Computed values

initially clean Al(111) with 3.6 Br atoms added per nm², recoil ejection of AlBr from the surface, kick along the outward normal to the group AlBr as a whole with ligands that it shared with its neighbours, which has 9 Al-Al and 1 Br-Al bonds to the surface and whose Al lies 2.66 Å below the highest atom, 0.83 nm² cell at 0 K; r²SCAN molecular dynamics (remark: this method missed its lab check on differences between elements' cohesive energies; the threshold for a recoil of one of its atoms alone could be quite different); threshold recoil energy 3.13 eV; ratio of the threshold recoil energy T$_{th}$ to the fixed-atom removal energy E$_{rem}$ 1.15
aminated monoclinic HfO2(001), with 3.8 bridging NH2 and 3.8 bridging OH per nm², then modified (added HF: 5.7 per nm²), recoil ejection of NH3 from the surface, NH$_3$ kicked as a whole along the outward surface normal, no covalent bonds to the surface, N 0.73 Å below the highest atom, 1.06 nm² cell, 0 K; r²SCAN molecular dynamics (remark: not checked against measurements; the threshold for a recoil of one of its atoms alone could be quite different); threshold recoil energy 0.593 eV; ratio of the threshold recoil energy T$_{th}$ to the fixed-atom removal energy E$_{rem}$ 0.85
initially clean Cu(111) with 9.1 O atoms added per nm², recoil ejection of O from the surface, O sitting 1.45 Å below the top atom, 4-fold coordinated to substrate Cu, kicked straight out along the normal, lateral cell area 0.66 nm², 0 K; r²SCAN molecular dynamics (remark: this method missed its lab check on differences between elements' cohesive energies); threshold recoil energy 7.12 eV; ratio of the threshold recoil energy T$_{th}$ to the fixed-atom removal energy E$_{rem}$ 1.19
H-terminated Si$_{0.5}$Ge$_{0.5}$(100)-(2×1), one H per dimer atom, with added O at 19.6 nm⁻², recoil ejection of SiO from the surface, kick along the outward normal to the group SiO as a whole with ligands that it shared with its neighbours, which has 2 Si-O, 1 Si-Ge and 1 O-Si bonds to the surface and whose Si lies 4.75 Å below the highest atom, 1.22 nm² cell at 0 K; r²SCAN molecular dynamics (remark: not checked against measurements; may be off, as the trajectory didn't conserve energy well; it passes close to another atom; the threshold for a recoil of one of its atoms alone could be quite different); threshold recoil energy 15.9 eV; ratio of the threshold recoil energy T$_{th}$ to the fixed-atom removal energy E$_{rem}$ 1.32